Computed values

formula & theory & remark & result & experiment \\
\hline
Pbcn W2C(111) on Immm RbO(011) & r2SCAN+rVV10 & this method failed a lab check: work of separation & work of separation per unit area 1.53 J m-2 & - \\
TiO$_2$ (101) (I4$_1$/amd) on NaAlF$_4$ (010) & r2SCAN+rVV10 & - & work of separation per unit area 0.425 J m-2; shortest nearest-neighbor distance across the interface 2.36 angstrom; interface dipole barrier 0.146 eV & - \\
I4/mcm CoSn2(100) on P21/c MoO2(10-1) & r2SCAN+rVV10 & - & work of separation per unit area 0.979 J m-2; shortest nearest-neighbor distance across the interface 2.08 angstrom; Φ(film) − Φ(substrate) -0.432 eV & - \\
HoTl (110) on hexagonal Co (0001) & r2SCAN+rVV10 & - & work of separation per unit area 3.01 J m-2; shortest nearest-neighbor distance across the interface 2.52 angstrom; Φ(film) − Φ(substrate) -1.17 eV & - \\
I4/m Ti5Te4(110) on Fm-3m Cu(110), fit 4 & r2SCAN+rVV10 & - & work of separation per unit area 1.53 J m-2; shortest nearest-neighbor distance across the interface 2.42 angstrom; Φ(film) − Φ(substrate) -0.757 eV & - \\
Al (100) on HoTe (100) & r2SCAN+rVV10 & - & work of separation per unit area 1.22 J m-2; shortest nearest-neighbor distance across the interface 2.93 angstrom; Φ(film) − Φ(substrate) 1.06 eV & - \\
TaO$_2$ (100) on TiSi (210) & r2SCAN+rVV10 & - & work of separation per unit area 1.25 J m-2; shortest nearest-neighbor distance across the interface 1.78 angstrom; Φ(film) − Φ(substrate) 0.317 eV & - \\
Fd-3m LaPt2(110) on F-43m GaSb(110) & r2SCAN+rVV10 & this method failed a lab check: work of separation & work of separation per unit area 1.84 J m-2 & - \\
InF$_3$ (01$\bar{1}$2) on Mg$_3$P$_2$O$_8$ (011) & r2SCAN+rVV10 & - & work of separation per unit area 1.00 J m-2; shortest nearest-neighbor distance across the interface 1.92 angstrom; interface dipole barrier -1.22 eV & - \\
GdNbO$_4$ (110) on CaBr$_2$ (110) & r2SCAN+rVV10 & - & work of separation per unit area 0.718 J m-2; shortest nearest-neighbor distance across the interface 2.25 angstrom; interface dipole barrier -1.81 eV & - \\
Cmc21 K2S3(100) on F-43m InP(110) & r2SCAN+rVV10 & - & work of separation per unit area 0.692 J m-2; shortest nearest-neighbor distance across the interface 2.12 angstrom; interface dipole barrier -0.324 eV & - \\
Cu (111)–tetragonal zirconia-structured ZrO$_2$ (101) interface & r2SCAN+rVV10 & this method failed a lab check: a work of adhesion's change between two substrates & interface separation energy 0.930 J m-2; metal–substrate work of adhesion W$_a$ (not exceeding 2σ_metal) 0.930 J m-2; Young's contact angle 120 degrees & Cu on ZrO2: work of adhesion = 0.65 J/m² (liquid metal) \\